Calculated properties

Compound & Theory & Remark & Excess energy of Th on a substitutional site over the most favorable Th configuration there [eV] & Energy of substitutional Th paired with an Ir-site vacancy, relative to the lowest-energy Th state there [eV] \\
\hline
Th migration in bulk fcc Ir & RPBE & the same calculation in r2SCAN missed its lab check & 0.00 & 0.51 \\